Pr$_7$TiNi$_8$Bi$_8$ (F-43m) / HSE06 / V/N: 23.6 Å³ per atom